Task: estimate the r2SCAN result for O vacancy with added S near the amorphous HfO<sub>2</sub>/amorphous SiO<sub>2</sub> interface (in the amorphous HfO<sub>2</sub>, 1.2 Å away from interface 1) (remark: one site in one model; shallow levels aren't counted; the passivant doesn't stay bonded at the defect; the defect moves or rebonds away from this site; includes a wider rearrangement of the stack; a more oxidized form may be more stable).
Answer: stable defect charge at E<sub>F</sub> − E<sub>V</sub> = 0, with E<sub>V</sub> that of a-HfO<sub>2</sub> 6 e and stable charge q with the Fermi energy at the amorphous HfO<sub>2</sub> conduction-band edge 0.00 e

Task: estimate the r2SCAN result for near-interfacial V_O in an amorphous HfO<sub>2</sub>/Al<sub>2</sub>O<sub>3</sub> bilayer, both layers amorphous (1.9 Å deep in the a-Al<sub>2</sub>O<sub>3</sub> layer measured from interface 1, bonded to 3 Al) (remark: one site in one model; shallow levels aren't counted; a lower structure may be missing).
Answer: stable defect charge at E<sub>F</sub> − E<sub>V</sub> = 0, with E<sub>V</sub> that of a-HfO<sub>2</sub> 2 e and stable charge q with the Fermi energy at the amorphous HfO<sub>2</sub> conduction-band edge 0.00 e